Ac2CoMnO6 (C2/m)
functional: r2SCAN+U fit to orders
spin-wave bandwidth from exchange constants fitted to magnetic orderings: 172 meV
Curie-Weiss temperature from energy mapping: 495 K
spin-wave stiffness constant from a fit to the energies of magnetic configurations: 222 meV Å²

Na2Mn5As4 (R-3m), transition: Curie
functional: r2SCAN fit to orders
spin-wave bandwidth from exchange constants fitted to magnetic orderings: 88 meV

Cr5F12 (C222), transition: Curie
functional: r2SCAN+U fit to orders
spin-wave bandwidth from exchange constants fitted to magnetic orderings: 143 meV

KNiFeF6 (P42/mmc)
functional: r2SCAN+U fit to orders
spin-wave bandwidth from exchange constants fitted to magnetic orderings: 91 meV
Curie-Weiss temperature from energy mapping: -383 K
spin-wave velocity (total-energy mapping): 18.8 km s⁻¹
MFA antiferromagnetic transition temperature T_N by energy-mapping analysis: 409 K

K2CrCl4 (Cmce)
functional: r2SCAN+U+rVV10 fit to orders
spin-wave bandwidth from exchange constants fitted to magnetic orderings: 97 meV
Curie-Weiss temperature from energy mapping: 376 K

KCoO2 (I-42d)
functional: r2SCAN+U+rVV10 fit to orders
spin-wave bandwidth from exchange constants fitted to magnetic orderings: 149 meV
Curie-Weiss temperature from energy mapping: -1360 K
spin-wave velocity (total-energy mapping): 47.8 km s⁻¹

Cs2NiI4 (Cmcm)
functional: r2SCAN+rVV10 fit to orders
spin-wave bandwidth from exchange constants fitted to magnetic orderings: 22 meV
Curie-Weiss temperature from energy mapping: -86 K
spin-wave velocity (total-energy mapping): 12.9 km s⁻¹

V3O5F (Pm)
functional: r2SCAN+U+rVV10 fit to orders
spin-wave bandwidth from exchange constants fitted to magnetic orderings: 220 meV
Curie-Weiss temperature from energy mapping: 202 K
spin-wave stiffness constant from a fit to the energies of magnetic configurations: 160 meV Å²

CrVO3(OH) (Pm)
functional: r2SCAN+U+rVV10 fit to orders
spin-wave bandwidth from exchange constants fitted to magnetic orderings: 164 meV
spin-wave stiffness constant from a fit to the energies of magnetic configurations: 92 meV Å²

LuTiO3 perovskite
functional: r2SCAN fit to orders
spin-wave bandwidth from exchange constants fitted to magnetic orderings: 202 meV
Curie-Weiss temperature from energy mapping: 202 K
spin-wave stiffness constant from a fit to the energies of magnetic configurations: 247 meV Å²

MnBr (R-3m)
functional: r2SCAN+U+rVV10 fit to orders
spin-wave bandwidth from exchange constants fitted to magnetic orderings: 230 meV
Curie-Weiss temperature from energy mapping: -1189 K
spin-wave velocity (total-energy mapping): 68.5 km s⁻¹

TlFeF3 (Cmmm)
functional: r2SCAN+U fit to orders
spin-wave bandwidth from exchange constants fitted to magnetic orderings: 17 meV
Curie-Weiss temperature from energy mapping: -142 K
spin-wave velocity (total-energy mapping): 6.2 km s⁻¹
MFA antiferromagnetic transition temperature T_N by energy-mapping analysis: 129 K

K2Fe4O7 (P-31m)
functional: r2SCAN+U fit to orders
spin-wave bandwidth from exchange constants fitted to magnetic orderings: 128 meV
Curie-Weiss temperature from energy mapping: -1116 K
spin-wave velocity (total-energy mapping): 28.6 km s⁻¹
MFA antiferromagnetic transition temperature T_N by energy-mapping analysis: 1062 K

MnF3 (C2/c)
functional: r2SCAN+U fit to orders
spin-wave bandwidth from exchange constants fitted to magnetic orderings: 58 meV
Curie-Weiss temperature from energy mapping: 216 K
spin-wave stiffness constant from a fit to the energies of magnetic configurations: 52 meV Å²
observed: Curie-Weiss temperature = 8 K (Curie-Weiss fit above about 50 K, magnetic susceptibility)

VOBr2 (Imm2)
functional: r2SCAN+U+rVV10 fit to orders
spin-wave bandwidth from exchange constants fitted to magnetic orderings: 25 meV
Curie-Weiss temperature from energy mapping: 30 K
spin-wave stiffness constant from a fit to the energies of magnetic configurations: 26 meV Å²

Ac2NiMnO6 (P-3m1)
functional: r2SCAN+U fit to orders
spin-wave bandwidth from exchange constants fitted to magnetic orderings: 204 meV
Curie-Weiss temperature from energy mapping: 365 K